First-principles data

crystal; symmetry; case; theory; longest Ge bond length in the first coordination shell [Å]; strain perpendicular to the (100) plane [%]
Si3Ge5; Pmm2; +0.75% biaxial strain in the (100) plane; r2SCAN; 2.459; -0.304